compound & symmetry & case & method & remark & result \\
\hline
Ag3CuIn & Pnma & (100) surface, 13.9 Å film & r2SCAN meta-GGA & doubtful & density of states within about 0.2 eV of the Fermi level 0.317 states/eV per atom \\
K3NiO2 & P41212 & Co substituting for Ni, 1 in 4 & HSE06 hybrid DFT & - & lattice constant a 6.039 Å; lattice constant c 14.06 Å; mean distance from the doped site to its 2 nearest neighbours 1.756 Å; change in volume per atom 0.360 % \\
monoclinic NiPdHf$_{2}$Si$_{4}$ & Pm & neutral Pd-on-Si antisite (site 3 of 4), 32-atom cell & GGA-PBEsol & - & density of states within about 0.4 eV of the Fermi level 0.474 states/eV per atom \\
ScSb5Se3Te6 & Cm & - & r2SCAN+D3(BJ) & - & electron effective mass 0.24 electron masses \\
tetragonal Ag$_{3}$Te (100) surface & I4/mmm & 8.5 Å film & GGA-PBEsol & - & density of states within about 0.2 eV of the Fermi level 0.135 states/eV per atom \\
MnBiS2Br & C2/m & (100) surface, 12.5 Å film & HISS & not the ground state & magnetic moment 1.00 μB per atom \\
In4NPAs2 & Pmm2 & Ge substituting for P, 1 in 4 & GGA-PBEsol & - & substitution energy 1.19 eV \\
trigonal Co$_{3}$Ru (10$\bar{1}$0) surface & P$\bar{3}$m1 & 8.9 Å film & r2SCAN meta-GGA & - & density of states within about 0.2 eV of the Fermi level 0.909 states/eV per atom; spin polarisation near the Fermi level -34.15 %; largest spin moment on one atom 2.082 μB \\